First-principles data

When a scandium–vacancy defect pair (ScGa–VN) in GaN (ground-state configuration in each charge state) is calculated with HSE06 hybrid DFT (remark: the spin is unsure; a charge isn't stable at this strain; not checked against measurements), the ΔE_form (+2% biaxial strain, (001) plane, q = -1, E_F at VBM) is -226 meV.